Simulation summary

Calculations on SmAgSe2 in R-3m, rhombohedral with PET-OMat-S (machine-learned potential) yield an elastic constant C44 of 5.41 GPa and a Poisson's ratio from the Hill-averaged bulk and shear moduli of 0.389.
Calculations on MnPt3 in P63/mmc (on the lattice of MnFe3) with PBEsol yield an elastic constant C44 of 246.2 GPa, a Poisson's ratio from the Hill-averaged bulk and shear moduli of 0.385, a polycrystalline longitudinal elastic wave velocity vl of 7.769 km/s, a S-wave velocity of the polycrystalline material of 3.361 km/s and a θD^el of 524.5 K.